YSc2GaN4 (space group Pm), neutral Y-on-Ga antisite, 32-atom cell, from the pure elements
functional: PBEsol
formation energy: -2.65 eV

Al₂ZnCu₂ (100) (space group Pmmn), 8.1-Å-thick slab
functional: HSE06
work function: 4.54 eV

ordered Ta₀.₅Nb₀.₅C (001) (space group I4₁/amd), 11.1-Å-thick slab
functional: HSE06
computed band gap: 0.00 eV

CdI2 (space group R-3m), sheet, 2 layers
functional: HSE06+D3
computed band gap: 3.38 eV
lab value: bulk CdI2 (phase not stated): band gap = 3.5 eV

BaSrGa2Al2 (space group P4mm), neutral Ga vacancy (site 2 of 2), 24-atom cell, from the pure elements
functional: LDA
remark: doubtful: it includes the strain energy of another functional's geometry
formation energy: 1.82 eV

ZnTi₈Sb₂ (100) (space group C2/m), 13.5-Å-thick slab
functional: PBEsol
surface energy: 1.48 J/m²

ordered Ag₂Te₀.₅Se₂.₅ (space group I4/m), bismuth-on-selenium substitution (next to 5 Ag and 1 Te), 1 out of 15
functional: LDA
remark: doubtful: it includes the strain energy of another functional's geometry
substitution energy: 0.60 eV

RbO₂F₂ (100) (space group C2/m), 10.0-Å-thick slab
functional: PBEsol
mean distance to the nearest neighbour: 1.795 Å
distance between the film's outermost nuclei: 7.218 Å
shortest distance between two atoms: 1.173 Å

Cr₂Ba₃S₆ (space group R-3c), neutral barium self-interstitial, 44-atom simulation cell
functional: vdW-DF2
remark: not the ground state
net spin moment of the cell: 26 μB
largest spin moment on one atom: 3.458 μB

Y2Co2Ga (space group P4/mbm), neutral Y vacancy, 30-atom cell
functional: PBEsol+DMFT
largest lasting moment of a d shell in the paramagnet: 0.898 μB
largest instantaneous moment of a d shell: 1.611 μB

GaPd₂Sc₂ (100) (space group Immm), 4.3-Å-thick slab
functional: r2SCAN
mean distance to the nearest neighbour: 2.634 Å
distance between the film's outermost nuclei: 2.194 Å
shortest distance between two atoms: 2.578 Å

InMnV₆ (space group Pm-3), titanium-on-manganese substitution, 1 out of 4
functional: HSE06
substitution energy: -1.38 eV